crystal  symmetry  case  experimental value  functional  remark  result
reidite (ZrSiO<sub>4</sub>)  -  -  ZrSiO4 (phase not stated): static permittivity = 12.5 (approximate value)  DFT-r2SCAN  -  static dielectric constant 15
Ag<sub>2</sub>ZnSiTe<sub>4</sub>  #82  -  -  r²SCAN's bands fitted to HSE06's (with spin-orbit coupling)  -  band gap of the bands used, in HSE06 with spin-orbit coupling 1.37 eV
V<sub>3</sub>O<sub>7</sub>  #15  -  -  r²SCAN+U  the magnetic order is undecided  magnetic moment 0.1 μB per atom
Sc<sub>5</sub>Ru  #12  -  -  DFT-r2SCAN  -  bulk modulus 67 GPa
CaMo<sub>5</sub>O<sub>8</sub>  #14  -  -  G0W0 with the Wannier-Mott model (from r²SCAN)  with the binding by the Wannier-Mott model  calculated optical gap by G0W0 and the Bethe-Salpeter equation 0.57 eV; energy of the lowest direct exciton by G0W0 and the Bethe-Salpeter equation 0.57 eV
AgGaTeSe(102) slab  #24  -  -  r²SCAN+rVV10  -  surface energy 0.4 J/m²
Ti<sub>3</sub>SnO<sub>8</sub>(010) slab  #65  -  -  r²SCAN+rVV10  -  surface energy 0.9 J/m²
Li2Cd5O5  Amm2  (010) surface  -  DFT-r2SCAN  -  surface energy 0.8 J/m²
LaVN<sub>3</sub>  #14  -  -  DFT-r2SCAN  -  bulk modulus 95 GPa
HfNb<sub>2</sub>O<sub>7</sub>  #205  -  -  DFT-r2SCAN  -  shear modulus 27 GPa; Young's modulus 70 GPa
SnSe<sub>2</sub>  #43  -  -  AMSET (on r²SCAN's bands)  -  mobility of electrons in the photodiode 70.2 cm²/(V s); mobility of holes in the photodiode 0.4 cm²/(V s)
AgZnInS3  Cm  -  -  AMSET without the carriers' screening of phonons (r²SCAN's bands fitted to HSE06's, with spin-orbit coupling)  -  mobility of electrons at 600 K by AMSET 96 cm²/(V s); peak power factor with electrons at 600 K by AMSET 4.2 μW/(cm K²); Seebeck coefficient with 10¹⁹ electrons per cm³ at 600 K by AMSET -184 μV/K; peak figure of merit with electrons at 600 K for an assumed lattice 0.21; mobility of electrons at 600 K by AMSET along the second-best axis 98 cm²/(V s); rate at which polar phonons scatter electrons in the pure crystal at 600 K 84.9 per ps